| compound | symmetry | case | method | chlorine adsorption energy E<sub>ads</sub> at the HSE06-D4 level [eV] |
|---|---|---|---|---|
| TiNbGa | P63/mmc | (11-20) surface | the study of adsorption in HSE06+D4 (starting from r2SCAN's structures) | -3.04 |